Calculated properties

Formula & Space group & System & Functional & T$_c$ (anisotropic Eliashberg, r2SCAN, any SOC correction included) [K] \\
\hline
tetragonal NiZnAl$_4$ & I4/mcm, tetragonal & spin-orbit: if heavy & anisotropic Eliashberg theory in r2SCAN & 0.3 \\
NdCu4Be & P-6m2 & - & anisotropic Eliashberg theory in r2SCAN & 2.1 \\
Zr4N3 & C2/m & - & anisotropic Eliashberg theory in r2SCAN & 1.3 \\
orthorhombic Y$_2$Ni & Pnma, orthorhombic & spin-orbit: if heavy & anisotropic Eliashberg theory in r2SCAN & 2.0 \\
cubic calcium & Im$\bar{3}$m, cubic & - & anisotropic Eliashberg theory in r2SCAN & 0.0 \\
rock-salt titanium monocarbide & - & - & anisotropic Eliashberg theory in r2SCAN & 0.0 \\
rhombohedral Sc$_2$Cu$_5$Ga$_3$ & R$\bar{3}$m, rhombohedral & spin-orbit: if heavy & anisotropic Eliashberg theory in r2SCAN & 0.4 \\
orthorhombic Sr$_2$Ag$_5$Ga$_5$ & Pmmm, orthorhombic & - & anisotropic Eliashberg theory in r2SCAN & 2.5 \\
orthorhombic ScZr$_2$N$_3$ & Immm, orthorhombic & - & anisotropic Eliashberg theory in r2SCAN & 3.9 \\
orthorhombic Mg$_6$Pd & Cmcm, orthorhombic & - & anisotropic Eliashberg theory in r2SCAN & 0.0 \\
hexagonal Y$_3$InN$_2$ & P6$_3$/mmc, hexagonal & - & anisotropic Eliashberg theory in r2SCAN & 3.9 \\
orthorhombic Ti$_4$AlN$_2$ & Cmcm, orthorhombic & - & anisotropic Eliashberg theory in r2SCAN & 0.2 \\